compound; space group; case; theory; remark; result; experiment
Cu2Ag3LiP2S8; C2, No. 5; -; DFT (PBEsol); -; mean electron mass 0.23 electron masses; -
Zn5In2Te8 (zinc indium telluride); I-4m2, No. 119; -; DFT (PBEsol); -; hole mass (harmonic mean over directions) 0.287 m_e; -
V4C3 (vanadium carbide); Cmmm, No. 65; v_C× center (site 1 of 2), V-rich limit, 28-atom supercell; hybrid DFT (HSE06); doubtful: it includes the strain energy of another functional's geometry; defect formation energy 0.91 eV; -
Ag3In2GaSe6 (silver indium gallium selenide); C2/m, No. 12; -; DFT (r2SCAN); -; energy of formation -0.42 eV per atom; -
Al2In5P4Sb3; Cm, No. 8; Sb_In× center (site 1 of 5), 42-atom cell, μi = μi(pure element); hybrid DFT (HSE06); doubtful: it includes the strain energy of another functional's geometry; defect formation energy 1.70 eV; -
Ru-Ir-Ni-Al compound RuIr2NiAl4; P4mm, No. 99; Cu_Ir center (14-fold site), 1/8 substitution; hybrid DFT (HSE06); -; density of states within about 0.4 eV of the Fermi level 0.203 states/eV per atom; -
Au3Ca3PSb2; P-62m, No. 189; -; PET-OMat-S (machine-learned potential); -; bulk modulus 61 GPa; -
Si3GeC4; Amm2; -; hybrid DFT (HSE06); -; volume 11.1 Å³ per atom; -
CuP4 (copper phosphide); -; (010)-oriented film, ca. 7 Å thick; DFT (PBEsol); -; density of states within about 0.2 eV of the Fermi level 0.328 states/eV per atom; -
ordered PbS0.5Te0.5; R3m, No. 160; (11-20) facet, d_slab = 6.4 Å; DFT (PBEsol); -; surface energy 0.33 J/m²; -
MoNbS2Se2; -; Te_S center (next to 1 Mo and 2 Nb) in a sheet, 1/12 substitution; r²SCAN+SOC; -; density of states within about 0.4 eV of the Fermi level 0.463 states/eV per atom; -
Sc-Zn compound ScZn2; P-62m, No. 189; V_Zn× center (next to 3 Sc and 6 Zn), 27-atom supercell; DFT (PBEsol); -; density of states within about 0.4 eV of the Fermi level 0.618 states/eV per atom; -
Nb3Au; Pm-3n; As substituting for Nb, 1 in 24; SOGGA11; -; density of states within about 0.4 eV of the Fermi level 1.056 states/eV per atom; -
wurtzite-stannite Cu2MgSiS4; -; -; DD-r²SCANH; -; "calculated widest gap near the Fermi level 3.340 eV; calculated gap between filled and empty levels 3.340 eV"; band gap = 3.2 eV (orthorhombic)
Mn-Ga compound Mn5Ga6; Immm, No. 71; (001) facet, d_slab = 5.9 Å; DFT (r2SCAN); doubtful; spin polarisation near the Fermi level -44.18 %; -
Co3Ni3Si4 (cobalt nickel silicide); Pmm2, No. 25; Pd_Ni center (next to 2 Co, 3 Ni and 6 Si), 1/12 substitution; DFT (r2SCAN); -; substitution energy 0.25 eV; -
MnGaGe (manganese gallium germanide); P4/nmm, No. 129; Pb_Ge center, with 25% lead; DFT (r2SCAN); -; "density of states within about 0.4 eV of the Fermi level 0.432 states/eV per atom; spin polarisation near the Fermi level -29.44 %; net spin moment of the cell 13.82 μB; largest spin moment on one atom 3.633 μB"; -
Ti-Pt-Pd compound Ti2Pt2Pd; P4/mbm, No. 127; Ni_Pt center, 1/12 substitution; hybrid DFT (HSE06); -; density of states within about 0.4 eV of the Fermi level 0.355 states/eV per atom; -
ordered Hf0.4Zr0.6Se0.8Te1.2; Cm, No. 8; -; rVV10; -; energy of formation -0.99 eV per atom; -
Zr2Ru3PdSi3 (zirconium ruthenium palladium silicide); Amm2, No. 38; (110) facet, d_slab = 7.1 Å; WC; doubtful: it includes the strain energy of another functional's geometry; surface energy 2.31 J/m²; -
TaWS3Se; Cm; Sb substituting for Ta, 25% Sb; optB88-vdW; -; density of states within about 0.4 eV of the Fermi level 0.291 states/eV per atom; -
AgIn5; Cmmm; (010) surface, 6.5 Å film; DFT (PBEsol); -; density of states within about 0.2 eV of the Fermi level 0.636 states/eV per atom; -
Ba-Mg compound Ba4Mg3; I4/mmm, No. 139; -; DFT-LDA; doubtful: it includes the strain energy of another functional's geometry; energy of formation 0.01 eV per atom; -
Fe3Co4NiB4 (iron cobalt nickel boride); Cm, No. 8; Mn_Fe center (next to 4 B, 5 Co, 3 Fe and 3 Ni), 1/9 substitution; DFT (r2SCAN); -; "density of states within about 0.4 eV of the Fermi level 0.499 states/eV per atom; spin polarisation near the Fermi level -49.91 %; net spin moment of the cell 39.61 μB; largest spin moment on one atom 3.016 μB"; -